When monoclinic strontium manganese chloride SrMnCl4 (P2/m) (up-up-down spin configuration) is calculated with r²SCAN+rVV10, the magnetization M is 0.28 μB/atom.
When NiMn2NbO6 (P1) is calculated with r²SCAN, the magnetization M is 0.10 μB/atom.
We ran TASK on orthorhombic Ga2MoO8Sb (Cmmm) (remark: not the ground state) and found that its magnetization M is 0.08 μB/atom.
When Cr2TaNbC4 (Imma) (Imma order with 62% unlike pairs) is calculated with LDA (remark: not the ground state), the magnetization M is 0.34 μB/atom.
When cubic Mn-Co compound MnCo7 (Fm-3m) ((110)-plane biaxial strain: +1%, cell clamped out of plane) is calculated with r²SCAN, the magnetization M is 1.94 μB/atom.
We ran vdW-DF-cx on Mn2RhSe4 (C2/m) (spins parallel) and found that its magnetization M is 0.79 μB/atom.
When trigonal BaFeO6Sb (P312) (FM ordering) is calculated with r²SCAN, the magnetization M is 0.33 μB/atom.
When monoclinic Fe-Cu compound FeCu2 (P2_1/m) is calculated with BEEF-vdW (remark: not the ground state), the magnetization M is 0.00 μB/atom.
We ran r²SCAN+rVV10 on trigonal manganese nickel oxide Mn2NiO8 (P-3) (parallel spin alignment) and found that its magnetization M is 0.18 μB/atom.
When trigonal strontium manganese tungsten oxide SrMnWO6 (P312) is calculated with r²SCAN, the magnetization M is 0.33 μB/atom.
When trigonal Mn-Co-Ga compound Mn2Co3Ga (P-3m1) is calculated with LDA, the magnetization M is 1.33 μB/atom.
We ran PBEsol+U on tetragonal neodymium manganese oxide Nd2MnO4 (I4/mmm) and found that its magnetization M is 1.34 μB/atom.
We ran TM on trigonal rubidium erbium vanadium oxide Rb3ErV2O8 (P-3m1) (biaxially strained by +1.2% in the (11-20) plane) (remark: not the ground state) and found that its magnetization M is 0.21 μB/atom.
We ran vdW-DF2 on orthorhombic lithium iron nitride Li4FeN2 (Immm) (remark: doubtful: this method may have relaxed the cell to another structure than the given one) and found that its magnetization M is 0.23 μB/atom.
We ran GGA-PBEsol on tetragonal V-Fe compound V2Fe (I4/mmm) and found that its magnetization M is 0.07 μB/atom.
We ran LDA on triclinic C6H8Cl6Cu2N4 (P-1) (remark: not the ground state) and found that its magnetization M is 0.00 μB/atom.
When Ca2FeIr4Ge3 (P-4m2) is calculated with LDA, the magnetization M is 0.32 μB/atom.
When Pd6NiAg (P4/mmm) (-0.5% uniaxial strain along [001]) is calculated with GGA-PBEsol (remark: doubtful), the magnetization M is 0.16 μB/atom.
We ran GGA-PBEsol on hexagonal Sc-Ni compound ScNi5 (P6/mmm) and found that its magnetization M is 0.22 μB/atom.
We ran GGA-PBEsol on tetragonal Pt-Ni-Co compound Pt5Ni4Co (P4/mmm) (shear strain of +3.6% between the [110] and [001] directions) and found that its magnetization M is 0.59 μB/atom.
We ran LAK on cubic molybdenum copper sulfide MoCu3S4 (P-43m) and found that its magnetization M is 0.12 μB/atom.
We ran mTASK on tetragonal Ti-Li-Au compound TiLiAu (I4mm) (same cell size and shape as TiPdAu) and found that its magnetization M is 0.45 μB/atom.
We ran PBEsol+U on Cs2MoI6 (P-3m1) and found that its magnetization M is 0.22 μB/atom.
We ran revTPSS on tetragonal CuO4S (I-4) (remark: doubtful: the cells may be in different spin or electronic states, so their differences needn't come from the stated change) and found that its magnetization M is 0.16 μB/atom.